Simulation summary

| Formula | Space group | Theory | Result |
|---|---|---|---|
| ThU₄O₁₀ | C2, No. 5 | HSE06 | calculated band gap 2.5 eV |
| AgClO₄·H₂O | Pbca, No. 61 | r2SCAN+rVV10 shifted to the HSE06 gap | onset of direct absorption at 1 per μm 6.07 eV; calculated onset above band gap 1.11 eV; onset of direct absorption at 10 per μm 7.94 eV; direct absorption at 589 nm 0.00 per μm; efficiency of an ideal solar cell 0.5 μm thick by direct absorption 0.0 % |
| FeTaO₄ | Pnc2, No. 30 | r2SCAN+U | distance to the next valence band of its spin 0.21 eV |
| InBr | I4₁/amd, No. 141 | r2SCAN+rVV10 | nearest neighbours (In–Br) 2.98 Å |
| CsYMnS₃ | Cmcm, No. 63 | r2SCAN+rVV10 | electrons per atom (filled shells, Cs 5p) 6.0; band centre from the valence band top (filled shells, Cs 5p) -7.97 eV; electrons per atom (filled shells, Y 4d) 1.8; electrons per atom (filled shells, Mn 3d) 5.4; band centre from the valence band top (filled shells, Mn 3d) -2.40 eV; electrons per atom (filled shells, S 3p) 4.9 |
| La₃Zn₂Ge₄ | C2/m, No. 12 | r2SCAN | interband ε2 (3 eV) 14; interband ε2 (5 eV) 8.0 |
| Li₄PdCrO₆ | C2, No. 5 | r2SCAN+SOC | orbital moments (spins along [1 0 −0.57], Pd) 0.000 μB; orbital moments (spins along [1 0 −0.57], Cr) -0.056 μB; orbital moments (spins along [0.76 0 1], Pd) 0.004 μB; orbital moments (spins along [0.76 0 1], Cr) -0.044 μB |
| CsMgZn₃As₂P | Pmm2, No. 25 | r2SCAN | volume 23 Å³/atom |
| Au₅AlSn₂ | C2/m, No. 12 | r2SCAN | plasma frequency 6.33 eV; rms Fermi velocity 9.81 ×10⁵ m/s; resistivity times mean free path 12.8 ×10⁻¹⁶ Ω m²; lowest plasma frequency 5.71 eV; highest plasma frequency 7.36 eV; resistivity times mean free path along best axis 9.47 ×10⁻¹⁶ Ω m² |
| Ni₂PdGe₄ | R3̄m, No. 166 | r2SCAN | formation energy -0.2 eV/atom |
| Sr₈Au₃In₄N₅ | Immm, No. 71 | r2SCAN | calculated band gap 0.0 eV |
| Pb(SCN)₂ | C2/c, No. 15 | r2SCAN+rVV10 | mean Bader charge (Pb) 1.37 e; mean Bader charge (C) 0.53 e; mean Bader charge (N) -1.42 e; mean Bader charge (S) 0.20 e |
| K3NaTl2Cl6 | C2/m | r2SCAN+SOC | r2SCAN gap with the coupling 4.05 eV |
| La₂AgInSe₅ | Pnma, No. 62 | r2SCAN+rVV10 | calculated least direct gap 1.26 eV |
| VSnSb | Fmmm, No. 69 | r2SCAN | states at Fermi level with spin-orbit coupling 0.34 per eV per atom |
| CaLaCuTeSe₂ | Cmcm, No. 63 | r2SCAN+SOC | valence spin splitting 0.00 meV; valence spin splitting coefficient α 0.00 eV Å; conduction spin splitting 0.00 meV; conduction spin splitting coefficient α 0.00 eV Å |